First-principles data

Sc-Ni-Zn compound ScNi₄Zn in F4̄3m | LDA (VWN) | N(E) within ~0.4 eV of EF: 0.765 states/eV per atom
Pu-Sn compound PuSn₂ in P6/mmm | DFT (r2SCAN) | N(E) within ~0.4 eV of EF: 1.449 states/eV per atom | near-EF spin polarization: 59.58 % | largest local spin magnetic moment μ_spin: 5.610 Bohr magnetons
ordered Mo₀.₅W₀.₅ in P4/nmm, SL with (m, n) = (4, 4) | DFT (LDA) | N(E) within ~0.4 eV of EF: 0.602 states/eV per atom
Ca-Au-Sn compound CaAu₂Sn₂ in C2/m | DFT (PBEsol) | N(E) within ~0.4 eV of EF: 0.361 states/eV per atom | GH: 19.06 GPa | Hill Young's modulus EH: 52.53 GPa | highest Γ-point phonon frequency of the simulation cell: 168.5 cm^-1 | νH: 0.378 | longitudinal wave speed cL in a polycrystal: 3.229 km/s